Calculated properties

* Si (Fd-3m), W on Si's site at the perfect screw dislocation, Burgers vector 1/2⟨110⟩, line along ⟨110⟩, core structure: glide set, reconstructed with a double period, one defect per 15.4 Å of line: r2SCAN meta-GGA shortest bond length of W at the dislocation core in the 0 charge state 2.38 Å, Löwdin atomic charge of W at the dislocation core (defect charge state 0) 0.24 e, distance r from the core center, most stable site, charge state 0 2.1 Å, Voronoi excess volume, before segregation, of its most favourable core site at charge 0 1.9 %